First-principles data

r²SCAN gives Sc2Pt6B (scandium platinum boride) in R-3m a unscreened plasma energy of free electrons of 3.37 eV, a least unscreened plasma energy over polarisations of 2.66 eV, a lowest plasmon of 20.76 eV, a sunlight absorbed by an opaque piece of 44 %, a daylight through a 10 nm film of 16 % and a width of hyperbolic range of 0.00 eV.

r²SCAN gives intermetallic Nb3W in Fm-3m a unscreened plasma energy of free electrons of 8.56 eV, a lowest plasmon of 11.67 eV, a plasmonic quality −ε1/ε2 at 633 nm of 0.12, a sunlight absorbed by an opaque piece of 32 %, a daylight through a 10 nm film of 20 % and a mean interband ε2 from 800 to 2500 nm of 15.

r²SCAN predicts that Y3Pt4Ge2 (yttrium platinum germanide) in C2/m has a unscreened plasma energy of free electrons of 3.80 eV, a least unscreened plasma energy over polarisations of 2.89 eV, a lowest plasmon of 14.16 eV, a plasmonic quality −ε1/ε2 at 633 nm of 0.33, a sunlight absorbed by an opaque piece of 42 % and a daylight through a 10 nm film of 39 %.

r²SCAN gives intermetallic PdAgZn4 in F-43m a unscreened plasma energy of free electrons of 6.34 eV, a lowest plasmon of 11.05 eV, a plasmonic quality −ε1/ε2 at 633 nm of 0.09, a sunlight absorbed by an opaque piece of 35 %, a daylight through a 10 nm film of 20 % and a mean interband ε2 from 800 to 2500 nm of 30.

r²SCAN predicts that intermetallic BaCaAu4In2 in R-3m has a unscreened plasma energy of free electrons of 5.51 eV, a least unscreened plasma energy over polarisations of 2.98 eV, a lowest plasmon of 8.39 eV, a plasmonic quality −ε1/ε2 at 633 nm of 1.2, a sunlight absorbed by an opaque piece of 32 % and a daylight through a 10 nm film of 47 %.

r²SCAN predicts that intermetallic ScHf in P-6m2 has a unscreened plasma energy of free electrons of 3.52 eV, a lowest plasmon of 8.27 eV, a sunlight absorbed by an opaque piece of 45 %, a daylight through a 10 nm film of 21 %, a width of hyperbolic range of 0.00 eV and a mean interband ε2 from 800 to 2500 nm of 27.

r²SCAN gives SrPt2Zn2 in I4/mmm a unscreened plasma energy of free electrons of 3.84 eV, a least unscreened plasma energy over polarisations of 3.74 eV, a plasmonic quality −ε1/ε2 at 633 nm of 0.97, a sunlight absorbed by an opaque piece of 33 %, a daylight through a 10 nm film of 32 % and a width of hyperbolic range of 0.00 eV.

r²SCAN gives intermetallic MgPt3 in Cmmm a unscreened plasma energy of free electrons of 7.10 eV, a least unscreened plasma energy over polarisations of 6.57 eV, a plasmonic quality −ε1/ε2 at 633 nm of 0.77, a sunlight absorbed by an opaque piece of 27 %, a daylight through a 10 nm film of 28 % and a width of hyperbolic range of 0.00 eV.

r²SCAN predicts that intermetallic WMo3 in Cmmm has a unscreened plasma energy of free electrons of 8.15 eV, a least unscreened plasma energy over polarisations of 8.05 eV, a lowest plasmon of 11.03 eV, a sunlight absorbed by an opaque piece of 35 %, a daylight through a 10 nm film of 14 % and a width of hyperbolic range of 0.00 eV.

r²SCAN gives intermetallic Y3Au2 in P4/mbm a unscreened plasma energy of free electrons of 2.17 eV, a least unscreened plasma energy over polarisations of 1.94 eV, a lowest plasmon of 3.29 eV, a width of clear window above plasmon of 0.00 eV, a plasmonic quality −ε1/ε2 at 633 nm of 0.71 and a sunlight absorbed by an opaque piece of 37 %.

r²SCAN predicts that intermetallic ScMg2Ag in I4/mmm has a unscreened plasma energy of free electrons of 4.03 eV, a least unscreened plasma energy over polarisations of 3.41 eV, a lowest plasmon of 11.32 eV, a plasmonic quality −ε1/ε2 at 633 nm of 0.52, a sunlight absorbed by an opaque piece of 36 % and a daylight through a 10 nm film of 32 %.

r²SCAN gives Ba2Pd5Si4 in Cmce a unscreened plasma energy of free electrons of 2.93 eV, a least unscreened plasma energy over polarisations of 2.45 eV, a lowest plasmon of 12.19 eV, a plasmonic quality −ε1/ε2 at 633 nm of 0.11, a sunlight absorbed by an opaque piece of 50 % and a daylight through a 10 nm film of 38 %.